Within DFT-PBEsol, rhombohedral ordered CuIn<sub>0.5</sub>Ga<sub>0.5</sub>O<sub>2</sub> (#166) (2 + 2 superlattice) (remark: doubtful) is found to have a directionally averaged hole effective mass (harmonic mean) of 2.683 m0. Within DFT-PBEsol, Ge2HfZrO6 (Pm) (1 + 1 superlattice) (remark: doubtful) is found to have a directionally averaged hole effective mass (harmonic mean) of 1.956 m0. Within DFT-HSE06, tetragonal ordered Mg<sub>0.25</sub>Hg<sub>0.25</sub>Cd<sub>0.5</sub>Se (#82) (1 + 1 superlattice) is found to have a directionally averaged hole effective mass (harmonic mean) of 0.295 m0. Within DFT-r2SCAN, orthorhombic CsAuHgTeSe (#51) (2 + 2 superlattice) is found to have a directionally averaged hole effective mass (harmonic mean) of 0.605 m0. Within DFT-PBEsol, orthorhombic LiAuSe (#63) (remark: doubtful: it relaxed to a cell whose proportions differ from the given one's by over 8%) is found to have a directionally averaged hole effective mass (harmonic mean) of 0.392 m0. Within MS-PBEl, RbAgCdSe2 (I-4m2) (remark: doubtful) is found to have a directionally averaged hole effective mass (harmonic mean) of 1.379 m0. SrCaO2 (R-3m) (2 + 2 superlattice) was studied in MVS, where its directionally averaged hole effective mass (harmonic mean) equals 1.054 m0. trigonal ordered Na<sub>0.5</sub>Li<sub>0.5</sub>ScS<sub>2</sub> (#156) (1 + 1 superlattice) was studied in vdW-DF2, where its directionally averaged hole effective mass (harmonic mean) equals 0.547 m0 and its median optical transition energy E<sub>med</sub> equals 4.692 eV. monoclinic ordered SnS<sub>0.25</sub>Se<sub>0.75</sub> (#6) was studied in DFT (LDA), where its directionally averaged hole effective mass (harmonic mean) equals 0.331 m0. triclinic ordered MgSnSb<sub>0.5</sub>P<sub>0.5</sub>As (#1) (2 + 2 superlattice) was studied in DFT-HSE06, where its directionally averaged hole effective mass (harmonic mean) equals 0.201 m0. tetragonal titanium orthosilicate (TiSiO<sub>4</sub>) (#109) was studied in DFT-r2SCAN, where its directionally averaged hole effective mass (harmonic mean) equals 1.556 m0. Within DFT-PBEsol, Y2CuAgO4 (P-3m1) (2 + 2 superlattice) (remark: doubtful) is found to have a directionally averaged hole effective mass (harmonic mean) of 7.013 m0. Within DFT-HSE06, SrMg2As2 (I4/mmm) is found to have a directionally averaged hole effective mass (harmonic mean) of 0.401 m0. Within MS-PBEl, tetragonal RbCuC<sub>2</sub> (#131) (remark: doubtful) is found to have a directionally averaged hole effective mass (harmonic mean) of 1.163 m0. Within GLLB-SC, monoclinic ordered PtGeTe<sub>0.5</sub>Se<sub>0.5</sub> (#4) (4 + 4 superlattice) (remark: doubtful) is found to have a directionally averaged hole effective mass (harmonic mean) of 0.237 m0. huanzalaite (magnesium wolframate) was studied in DFT-HSE06 (remark: doubtful), where its directionally averaged hole effective mass (harmonic mean) equals 2.358 m0. hexagonal ordered Na<sub>0.5</sub>Li<sub>0.5</sub>BC (#187) (2 + 2 superlattice) was studied in mBJ, where its directionally averaged hole effective mass (harmonic mean) equals 1.478 m0. Within DFT-r2SCAN, orthorhombic ordered AlSe<sub>0.5</sub>S<sub>0.5</sub> (#65) (1 + 1 superlattice) is found to have a directionally averaged hole effective mass (harmonic mean) of 0.259 m0. Within HISS+SOC, tetragonal Sc<sub>2</sub>SeSF<sub>2</sub> (#99) (1 + 1 superlattice) is found to have a directionally averaged hole effective mass (harmonic mean) of 0.463 m0. Within DFT-r2SCAN, monoclinic Cs<sub>2</sub>HfF<sub>4</sub>Br<sub>2</sub> (#12) (remark: doubtful) is found to have a directionally averaged hole effective mass (harmonic mean) of 4.325 m0. Within DFT-PBEsol, monoclinic ordered BaZn<sub>0.5</sub>Hg<sub>0.5</sub>O<sub>2</sub> (#10) (1 + 1 superlattice) (remark: doubtful) is found to have a directionally averaged hole effective mass (harmonic mean) of 1.270 m0. rhombohedral Rh<sub>2</sub>PtTi<sub>2</sub>Al<sub>2</sub> (#160) (1 + 1 superlattice) was studied in DFT-PBEsol, where its directionally averaged hole effective mass (harmonic mean) equals 1.013 m0, its modulus of rigidity (Hill average) equals 91.53 GPa, its E<sub>VRH</sub> equals 235.0 GPa, its highest zone-center phonon frequency of the computed cell equals 339.0 cm^-1, its Poisson's ratio from the Hill-averaged bulk and shear moduli equals 0.284 and its v<sub>L</sub> (polycrystal) equals 5.961 km s⁻¹. Within DFT-HSE06, Cd2MgSe2Te (Imm2) is found to have a directionally averaged hole effective mass (harmonic mean) of 0.341 m0. Within rev-vdW-DF2, rhombohedral InAlSe<sub>3</sub> (#160) is found to have a directionally averaged hole effective mass (harmonic mean) of 0.724 m0. trigonal YBiO<sub>3</sub> (#156) (1 + 1 superlattice) was studied in MS1, where its directionally averaged hole effective mass (harmonic mean) equals 0.622 m0. BaMgPH (P3m1) was studied in WC, where its directionally averaged hole effective mass (harmonic mean) equals 0.557 m0. Sr4BiSbBr2 (P21/m) (2 + 2 superlattice) was studied in mBEEF, where its directionally averaged hole effective mass (harmonic mean) equals 0.607 m0. TlRbLi2TeSe (P4mm) (1 + 1 superlattice) was studied in DFT-r2SCAN (remark: doubtful), where its directionally averaged hole effective mass (harmonic mean) equals 0.563 m0. tetragonal Al<sub>2</sub>SSe<sub>2</sub> (#109) was studied in DFT-r2SCAN, where its directionally averaged hole effective mass (harmonic mean) equals 0.555 m0 and its median optical transition energy E<sub>med</sub> equals 6.780 eV. Within DFT-r2SCAN, cubic HfFeZn<sub>4</sub> (#216) is found to have a directionally averaged hole effective mass (harmonic mean) of 0.377 m0, a modulus of rigidity (Hill average) of 81.15 GPa, an E<sub>VRH</sub> of 205.2 GPa, an elastic constant C<sub>11</sub> of 260.1 GPa, an elastic constant C<sub>12</sub> of 87.72 GPa and an elastic constant C<sub>44</sub> of 77.95 GPa. Within SCAN, orthorhombic BaSrOTe (#28) (2 + 2 superlattice) is found to have a directionally averaged hole effective mass (harmonic mean) of 0.742 m0. Within DFT-PBEsol, Li3AgH4Se2S2 (P1) (1 + 1 superlattice) is found to have a directionally averaged hole effective mass (harmonic mean) of 0.759 m0 and a highest zone-center phonon frequency of the computed cell of 2563 cm^-1.